At the r2SCAN meta-GGA level, CrCo3As4 (space group Pm) shows a ρλ along the worst axis of 94.3 ×10⁻¹⁶ Ω m².

At the r²SCAN + spin-orbit coupling level, TlYSe2 (space group P63/mmc) shows a VB spin splitting of 0.00 meV, a valence-band spin-splitting coefficient α of 0.00 eV Å, a conduction band spin-splitting energy of 0.00 meV and a conduction band spin splitting parameter αc of 0.00 eV Å.

At the r²SCAN+rVV10 level, EuAgBi (space group P63/mmc) shows a magnetic moment of 2.33 Bohr magnetons per atom.

According to r2SCAN meta-GGA, Ca6Si5N2 (space group Pmmn) has an imaginary part of the interband dielectric function at 3 eV of 10 and an imaginary part of the interband dielectric function at 5 eV of 7.5.

At the r²SCAN+rVV10 shifted to the HSE06 gap level, Rb2LaUTe4 (space group P2/m) shows a n∞ of 2.43, a high-frequency dielectric constant ε∞ of 5.91, a refractive index at 589 nm of 2.33, a Δn(λ → ∞) of 0.238, a birefringence Δn at 589 nm of 0.039 and an E_onset (direct absorption, α = 1/μm) of 1.29 eV.

According to r2SCAN meta-GGA, TiRh6Al5 (space group Cmmm) has a R at λ = 450 nm of 47 %, a R at λ = 550 nm of 42 %, a R at λ = 633 nm of 42 % and a R at λ = 650 nm of 42 %.

According to r2SCAN meta-GGA, ZrNi4Al2 (space group P21/m) has an imaginary part of the interband dielectric function at 3 eV of 14 and an imaginary part of the interband dielectric function at 5 eV of 8.8.

According to r2SCAN meta-GGA, Cu4Au11Zn9 (space group Cmmm) has a calculated fundamental gap including spin–orbit effects of 0.00 eV.

According to r2SCAN meta-GGA, SrCuMg(PO4)2 (space group P-1) has a CBM effective mass of 23.00 m_0.

According to r2SCAN meta-GGA, Sn5Sb (space group P6/mmm) has a 400–700 nm absorption cross section per volume of a sphere in water in the small-particle limit of 4.9 μm²/μm³ and a 700–1350 nm absorption cross section per volume of a sphere in water in the small-particle limit of 1.7 μm²/μm³.

According to r²SCAN+rVV10, K3PuBr7 (space group Cm) has a formation energy per atom of -1.78 eV atom⁻¹.

According to HSE06 hybrid DFT, C2H4Li2N2O6S (space group P21/c) has a calculated VBM–CBM gap of 4.91 eV.

According to r2SCAN meta-GGA, LaNiPt2Al4 (space group R-3m) has a La 5d PDOS at EF (states/eV/La atom) of 1.12, a La 4f PDOS at EF (states/eV/La atom) of 0.091, a Ni 3d PDOS at EF (states/eV/Ni atom) of 0.84, a Pt 5d PDOS at EF (states/eV/Pt atom) of 0.29 and an Al 3p PDOS at EF (states/eV/Al atom) of 0.35.

According to r2SCAN meta-GGA, Ti4GaAl (space group C2/m) has a N(EF) of 0.47 per eV per atom.

At the r²SCAN+rVV10 level, BaCaS2 (space group P63/mmc) shows a band gap pressure coefficient of -27.8 meV/GPa, a calculated derivative of the band gap with respect to ln V of 1.46 eV, a calculated direct-gap volume deformation potential aV of 0.91 eV and a bulk modulus under hydrostatic loading of 52.6 GPa.

At the r²SCAN+rVV10 level, BaEuMgTe3 (space group Cmcm) shows an electric field gradient Vzz at Ba of -4.64 ×10²¹ V/m², a ηQ(Ba) of 0.20, an unsigned quadrupole coupling constant (QCC) of Ba of 26.5 MHz, a position of the highest-frequency peak in the barium NQR spectrum of 13.3 MHz, an electric field gradient Vzz at Eu of 1.44 ×10²¹ V/m² and a ηQ(Eu) of 0.33.